Calculated properties

When a neutral vacant silicon site (Va_Si) (site 8 of 8) in SiGe (R3m) (Si-rich case, periodic cell with 48 atoms) is calculated with LDA (remark: doubtful: it includes the strain energy of another functional's geometry), the defect formation energy is 2.54 eV.
When a neutral P vacancy in Cs2MgCdP2 (P-4m2) (24-atom cell, from the pure elements) is calculated with GGA-PBEsol, the defect formation energy is 2.61 eV.
We ran HSE on neutral antisite scandium on the barium sublattice (Sc_Ba) in Ba2ScPbO6 (Fm-3m) (30-atom host supercell, chemical potentials taken from the elemental phases) (remark: doubtful: it includes the strain energy of another functional's geometry) and found that its defect formation energy is -2.99 eV.
We ran r²SCAN on neutral antisite tellurium on the cadmium sublattice (Te_Cd) (site 4 of 4) in MgCd4Se2Te3 (Cm) (30-atom host supercell, chemical potentials taken from the elemental phases) and found that its defect formation energy is 2.67 eV.
We ran r²SCAN on neutral antisite tin on the sulfur sublattice (Sn_S) (site 2 of 2) in Sn3PS4F3 (R3) (33-atom host supercell, chemical potentials taken from the elemental phases) (remark: doubtful: it includes the strain energy of another functional's geometry) and found that its defect formation energy is 2.12 eV.
When a neutral vacant platinum site (Va_Pt) in Rh5Pt (P-62m) (Rh-rich case, periodic cell with 36 atoms) is calculated with r²SCAN, the defect formation energy is 1.78 eV.
We ran r²SCAN on a neutral Ta-on-Mo antisite in Ta7Mo (P-1) (32-atom cell, Ta-rich) and found that its defect formation energy is 0.07 eV.
We ran r²SCAN+SOC on a neutral vacant iridium site (Va_Ir) (site 2 of 2) in Ir2Ni (Pnma) (Ir-rich case, periodic cell with 24 atoms) (remark: doubtful: it includes the strain energy of another functional's geometry) and found that its defect formation energy is 1.48 eV.
When a neutral vacant copper site (Va_Cu) in AuCu4 (C2/m) (Au-rich case, periodic cell with 30 atoms) is calculated with vdW-DF-cx (remark: doubtful: it includes the strain energy of another functional's geometry), the defect formation energy is 1.28 eV.
When a neutral lithium interstitial (Li_i) in Ba2MgP2 (Ibam) (30-atom host supercell, chemical potentials taken from the elemental phases) is calculated with r²SCAN+SOC (remark: doubtful: it includes the strain energy of another functional's geometry), the defect formation energy is 0.64 eV.
When a neutral vacant cobalt site (Va_Co) in ScRhCoIn (F-43m) (32-atom host supercell, chemical potentials taken from the elemental phases) is calculated with HSE (remark: doubtful: it includes the strain energy of another functional's geometry), the defect formation energy is 0.21 eV.
When a neutral Pt vacancy (site 5 of 5) in TiFePt14 (P4/mmm) (32-atom cell, from the pure elements) is calculated with r²SCAN, the defect formation energy is 1.27 eV.
We ran HSE on a neutral Rh vacancy (site 4 of 4) in Ti2Rh9Cu (P4/mmm) (48-atom cell, from the pure elements) (remark: doubtful: it includes the strain energy of another functional's geometry) and found that its defect formation energy is 2.24 eV.
We ran AM05 on a neutral Se-on-Te antisite (site 2 of 2) in Cd5SeTe4 (I-4m2) (30-atom cell, from the pure elements) (remark: doubtful: it includes the strain energy of another functional's geometry) and found that its defect formation energy is -0.25 eV.
When a neutral vacant lithium site (Va_Li) in LiSnS2 (R-3m) (28-atom host supercell, chemical potentials taken from the elemental phases) is calculated with SG4, the defect formation energy is 1.86 eV.
When neutral antisite palladium on the germanium sublattice (Pd_Ge) (next to 2 Ge, 1 Mo and 5 Pd) in MoPd2Ge3 (Pmc2_1) (24-atom host supercell, chemical potentials taken from the elemental phases) is calculated with r²SCAN+SOC (remark: doubtful: it includes the strain energy of another functional's geometry), the defect formation energy is 1.45 eV.
We ran AM05 on neutral antisite palladium on the platinum sublattice (Pd_Pt) (site 2 of 4) in Pt9Pd2Au (P4/mmm) (24-atom host supercell, chemical potentials taken from the elemental phases) (remark: doubtful: it includes the strain energy of another functional's geometry) and found that its defect formation energy is -0.03 eV.
When a neutral vacant aluminum site (Va_Al) (site 3 of 3) in Sr2MgAg3Al4 (P-4m2) (30-atom host supercell, chemical potentials taken from the elemental phases) is calculated with vdW-DF-C09 (remark: doubtful: it includes the strain energy of another functional's geometry), the defect formation energy is 0.41 eV.
We ran HSE on a neutral neon interstitial (Ne_i) in Sn3Te4 (R-3m) (Sn-rich case, periodic cell with 28 atoms) (remark: doubtful: it includes the strain energy of another functional's geometry) and found that its defect formation energy is 0.68 eV.
We ran PET-OMat-S+D3(BJ) (machine-learned potential) on a neutral As vacancy in SrBiAsO5 (P-1) (32-atom cell, from the pure elements) and found that its defect formation energy is 7.46 eV.
We ran GGA-PBEsol on neutral antisite rhodium on the ruthenium sublattice (Rh_Ru) in RuRh2Al3 (P4/mmm) (24-atom host supercell, chemical potentials taken from the elemental phases) and found that its defect formation energy is -1.02 eV.
When a neutral vacant sodium site (Va_Na) in Na2PdH4 (I4/mmm) (28-atom host supercell, chemical potentials taken from the elemental phases) is calculated with HSE (remark: doubtful: it includes the strain energy of another functional's geometry), the defect formation energy is 4.31 eV.
When a neutral vacant zinc site (Va_Zn) in SrMg5Zn2 (Immm) (24-atom host supercell, chemical potentials taken from the elemental phases) is calculated with PET-MAD-S 1.6 (machine-learned potential), the defect formation energy is 0.93 eV.
When a neutral Sc interstitial in Sc3As2Te (I4/mmm) (30-atom cell, from the pure elements) is calculated with GGA-PBEsol, the defect formation energy is 3.37 eV.
When a neutral vacant antimony site (Va_Sb) in Bi2Sb2Se3Te3 (C2/m) (30-atom host supercell, chemical potentials taken from the elemental phases) is calculated with SevenNet-l3i5 (machine-learned potential) (remark: doubtful: it includes the strain energy of another functional's geometry), the defect formation energy is 1.28 eV.
When neutral antisite silver on the palladium sublattice (Ag_Pd) in CaPd2Ag4 (I4/mmm) (28-atom host supercell, chemical potentials taken from the elemental phases) is calculated with LDA (remark: doubtful: it includes the strain energy of another functional's geometry), the defect formation energy is 0.10 eV.
When a neutral Al-on-Ga antisite in SrGa2Al6 (P4/mmm) (36-atom cell, from the pure elements) is calculated with r²SCAN, the defect formation energy is 0.49 eV.
We ran GGA-PBEsol on neutral antisite indium on the zinc sublattice (In_Zn) in ZrCoZnIn (F-43m) (32-atom host supercell, chemical potentials taken from the elemental phases) and found that its defect formation energy is 0.97 eV.
When a neutral vacant ruthenium site (Va_Ru) (site 1 of 4) in TaNbRu4Rh2 (Pmm2) (32-atom host supercell, chemical potentials taken from the elemental phases) is calculated with MS-B86bl (remark: doubtful: it includes the strain energy of another functional's geometry), the defect formation energy is 2.81 eV.
When a neutral vacant palladium site (Va_Pd) (site 2 of 3) in Sr2Pd4CuGe3 (P-4m2) (30-atom host supercell, chemical potentials taken from the elemental phases) is calculated with r²SCAN, the defect formation energy is 1.56 eV.
When a neutral vacant scandium site (Va_Sc) in strontium scandate (SrSc2O4) (Fd-3m) (56-atom host supercell, chemical potentials taken from the elemental phases) is calculated with MACE-MPA-0 (machine-learned potential), the defect formation energy is 11.49 eV.
When a neutral carbon interstitial (C_i) in Pd3Al (I4/mcm) (Al-rich case, periodic cell with 32 atoms) is calculated with r²SCAN (remark: doubtful), the defect formation energy is 1.20 eV.